Simulation summary

- rhombohedral Sb2Te3, Pd_Sb: r2SCAN+rVV10 r_min(Pd–Te), charge state q = -1 2.70 angstrom, distance of the Pd atom from the lattice site, charge -1 0.20 angstrom, r_min(Pd–Te), charge state q = -3 2.63 angstrom, distance of the Pd atom from the lattice site, charge -3 1.66 angstrom